Simulation summary

We ran r2SCAN+rVV10 on a surface O atom (bonded to 2 H and Ga; donating an H bond to Cl; 0.2 Å below the adsorbate-free surface's top heavy atom) beside reacted HCl (split into Cl (on Ga) and H (on O)) on hydroxylated β-Ga$_{2}$O$_{3}$(010) (5.8 terminal OH/nm², 5.8 bridging OH/nm²) (adsorbate coverage of 0.73 per nm²) (remark: other products may be lower) and found that its smallest bond length d(O–H) is 0.97 angstrom, its longest O–H bond length is 0.99 angstrom, its O-Ga bond distance is 2.05 angstrom and its donated H-bond length (H···Cl) is 2.22 angstrom. We ran r2SCAN+rVV10 on a surface O atom (bonded to 2 H and Hf; donating an H bond to O; 0.3 Å below the adsorbate-free surface's top heavy atom) beside reacted HBr (split into Br (on Hf) and H (on O)) on hydroxylated ($\bar{1}$11) surface of monoclinic HfO$_{2}$ (2.3 terminal OH/nm², 2.3 bridging OH/nm², 2.3 H$_{2}$O/nm²) (adsorbate coverage of 0.76 per nm²) (remark: other products may be lower) and found that its smallest bond length d(O–H) is 0.97 angstrom, its longest O–H bond length is 1.00 angstrom, its O-Hf bond distance is 2.29 angstrom and its donated H-bond length (H···O) is 1.70 angstrom. When a surface O atom (bonded to 2 H and 2 La; donating 2 H bonds to O; 0.3 Å above the adsorbate-free surface's top heavy atom) beside intact adsorbed hexafluoroacetylacetone (enol) on hydroxylated hexagonal La$_{2}$O$_{3}$(0001) (10.0 OH/nm²) (adsorbate coverage of 0.83 per nm²) is calculated with r2SCAN+rVV10 (remark: one of several forms of this termination; the surface is metastable, as it has a lower form; a bond of the surface opens), the smallest bond length d(O–H) is 0.97 angstrom, the longest O–H bond length is 1.00 angstrom, the smallest bond length d(O–La) is 2.57 angstrom, the longest O–La bond length is 3.05 angstrom and the H···O length of the shortest donated hydrogen bond is 1.66 angstrom.